Computed values

A neutral vacant Si site in ScZrSi (P4/nmm, no. 129) (supercell size: 24 atoms, reference: pure elements) was studied in HSE06 (remark: doubtful: it includes the strain energy of another functional's geometry), where its defect formation energy equals 3.4 eV.